Formula & Space group & System & Theory & Remark & Surface energy [J/m2] & observed \\
\hline
TiVN2 & P4/mmm & (110) surface, 6.2 Å film & DFT (LDA) & doubtful: it includes the strain energy of another functional's geometry & 1.67 & - \\
C2 V1 Zr1 & R-3m & (11-20) facet, 9.3 Å thick & DFT-r2SCAN & - & 2.88 & - \\
Na2 O2 Pt1 & Immm & (010) facet, 9.3 Å thick & rVV10 & doubtful: it includes the strain energy of another functional's geometry & 0.86 & - \\
Ni3 Sn4 & C2/m & (001) facet, 15.3 Å thick & DFT-PBE & - & 0.86 & - \\
Mg2 N6 Si3 Zn1 & Cm & (010) facet, 9.2 Å thick & DFT-PBE & - & 0.94 & - \\
Ag1 Bi1 S2 & R-3m & (11-20) facet, 8.1 Å thick & DFT (LDA) & - & 0.67 & - \\
ordered Hf0.5Zr0.5S2 & I-4m2 & (100) facet, 5.1 Å thick & SCAN & doubtful: it includes the strain energy of another functional's geometry & 0.31 & - \\
Cu3 Ga1 & P6_3/mmc & (0001) facet, 8.5 Å thick & PET-OMAD-S (machine-learned potential) & - & 1.27 & - \\
In & P6_3/mmc & (0001) facet, 19.0 Å thick & WC & doubtful: it includes the strain energy of another functional's geometry & 0.43 & In (I4/mmm): mean surface energy 0.63 J/m² (generally measured just below melting point) \\
C3 Ta2 V1 & P-3m1 & (10-10) facet, 10.8 Å thick & revPBE & doubtful: it includes the strain energy of another functional's geometry & 3.19 & - \\
β-cristobalite SiO2 & I-42d & (110) facet, 8.8 Å thick & MACE-MPA-0 (machine-learned potential) & - & 1.89 & SiO2 (phase not stated): mean surface energy 0.307 J/m² (silica) \\
B1 Ni2 & I4/mcm & (100) facet, 9.9 Å thick & MACE-MPA-0 (machine-learned potential) & - & 3.37 & - \\
B1 Co1 & Pnma & (001) facet, 7.8 Å thick & DFT-PBEsol & - & 3.60 & - \\
Hg2 S4 Se1 Zn3 & Imm2 & (010) facet, 4.0 Å thick & DFT-PBEsol & - & 0.29 & - \\
In2PSb & P3m1 & (11-20) surface, 8.7 Å film & DFT-PBEsol & - & 0.38 & - \\
Ag2Cu2Al & I4mm & (110) surface, 8.4 Å film & PBE+D4 & doubtful: it includes the strain energy of another functional's geometry & 1.57 & - \\
LaNi2P2 & I4/mmm & (100) surface, 4.0 Å film & r²SCAN+rVV10 & doubtful: it includes the strain energy of another functional's geometry & 1.56 & - \\
Au1 Ce1 Sb2 & P4/nmm & (100) facet, 4.4 Å thick & DFT-PBEsol & - & 0.94 & - \\
IrNi2Au & Pmmm & (110) surface, 6.5 Å film & DFT-PBE & - & 1.54 & - \\
Ta1 W3 & R-3m & (0001) facet, 4.6 Å thick & PET-OMAD-S (machine-learned potential) & - & 3.68 & - \\
Cr1 N3 Ti1 Zr1 & Imm2 & (010) facet, 4.4 Å thick & DFT-r2SCAN & doubtful: it includes the strain energy of another functional's geometry & 1.25 & - \\
monoclinic Nb6C5 & C2/m & (110) facet, 13.5 Å thick & MACE-MPA-0 (machine-learned potential) & - & 2.26 & - \\
Al2 C1 O1 & P-6m2 & (11-20) facet, 3.5 Å thick & r²SCAN+rVV10 & doubtful: it includes the strain energy of another functional's geometry & 1.44 & - \\
C2 Ru1 & Pmmn & (100) facet, 5.1 Å thick & r²SCAN+rVV10 & doubtful: it includes the strain energy of another functional's geometry & 3.39 & - \\